Calculated properties

Li<sub>7</sub>Ag<sub>5</sub>Sc<sub>4</sub>Sn<sub>4</sub>O<sub>20</sub> in C2/m | r2SCAN+rVV10 | modulus of rigidity 36 GPa | E-modulus 96 GPa
Gd<sub>3</sub>BiO<sub>6</sub> in R-3 | r2SCAN | modulus of rigidity 49 GPa | E-modulus 127 GPa
Ba5Pt2Ga2O5 in P4/mmm | r2SCAN | modulus of rigidity 39 GPa | E-modulus 103 GPa
Sr<sub>3</sub>LaAsSe<sub>3</sub> in I-43m | r2SCAN+rVV10 | modulus of rigidity 33 GPa | E-modulus 82 GPa
K<sub>2</sub>PbSnIBrCl<sub>4</sub> in P-1 | r2SCAN+rVV10 | modulus of rigidity 7 GPa | E-modulus 18 GPa
FeNiAl<sub>2</sub> in Fm-3m | r2SCAN | modulus of rigidity 106 GPa | E-modulus 257 GPa
KAg<sub>3</sub>Ru<sub>2</sub>(SO<sub>4</sub>)<sub>6</sub> in P-1 | r2SCAN | modulus of rigidity 14 GPa | E-modulus 37 GPa
tetragonal V<sub>2</sub>O(PO<sub>4</sub>) | r2SCAN | modulus of rigidity 96 GPa | E-modulus 244 GPa
TlBO2 in R-3c | r2SCAN | modulus of rigidity 8 GPa | E-modulus 23 GPa
Sc<sub>6</sub>HfNb<sub>5</sub>O<sub>24</sub> in P-1 | r2SCAN | modulus of rigidity 63 GPa | E-modulus 165 GPa
ScHfCo6B4 in Pmmm | r2SCAN | modulus of rigidity 158 GPa | E-modulus 391 GPa
Cr<sub>5</sub>Se<sub>8</sub> in C2/m | r2SCAN | modulus of rigidity 25 GPa | E-modulus 62 GPa
Tm<sub>3</sub>TaPt<sub>12</sub> in P4/mmm | r2SCAN | modulus of rigidity 94 GPa | E-modulus 247 GPa
Ta<sub>11</sub>Se<sub>2</sub>S<sub>3</sub> in P2<sub>1</sub>/m | r2SCAN+rVV10 | modulus of rigidity 70 GPa | E-modulus 176 GPa
LiGe<sub>10</sub>MoTe<sub>8</sub>Se<sub>4</sub> in P3m1 | r2SCAN+rVV10 | modulus of rigidity 27 GPa | E-modulus 66 GPa
LiAgGa<sub>2</sub>O<sub>4</sub> in P6<sub>3</sub>/mmc | r2SCAN | modulus of rigidity 56 GPa | E-modulus 149 GPa
BiIn<sub>2</sub>SbS<sub>6</sub> in Pmn2<sub>1</sub> | r2SCAN+rVV10 | modulus of rigidity 19 GPa | E-modulus 49 GPa
RuIr<sub>2</sub>Zn<sub>9</sub> in R-3m | r2SCAN | modulus of rigidity 59 GPa | E-modulus 158 GPa
Nb<sub>5</sub>WOs<sub>2</sub> in P-4m2 | r2SCAN | modulus of rigidity 116 GPa | E-modulus 303 GPa
LaPrNi<sub>8</sub>Ru<sub>2</sub> in Pmmm | r2SCAN | modulus of rigidity 59 GPa | E-modulus 156 GPa
SnSe<sub>2</sub> in Fdd2 | r2SCAN+rVV10 | modulus of rigidity 9 GPa | E-modulus 22 GPa
MgRh<sub>2</sub>Ga in Fm-3m | r2SCAN | modulus of rigidity 93 GPa | E-modulus 236 GPa
BaInI<sub>3</sub> in P6<sub>3</sub>/m | r2SCAN | modulus of rigidity 12 GPa | E-modulus 30 GPa
monoclinic sodium niobium telluride (NaNbTe2) in P2_1/m | r2SCAN+rVV10 | modulus of rigidity 29 GPa | E-modulus 72 GPa